First-principles data

Q: What does r2SCAN+rVV10 give for an MFM capacitor of tetragonal (P4mm) KNbO₃ (001) with its Ru-terminated RuAl(001) top and bottom electrodes shorted (16 cation planes thick, NbO₂ bottom and KO top terminations, RuAl electrodes in the CsCl structure coherently strained to the film, atomically sharp monodomain model, upward polarization (toward the top interface), layer index counted from the interface P points away from) (remark: not checked against measurements; the electrode is strained by up to 5.8%)?
A: The density of states at the Fermi level in cation plane 13 is 0.018 per eV per cation, the density of states at the Fermi level in cation plane 14 is 0.0021 per eV per cation, the density of states at the Fermi level in cation plane 15 is 0.24 per eV per cation and the density of states at the Fermi level in cation plane 16 is 0.083 per eV per cation.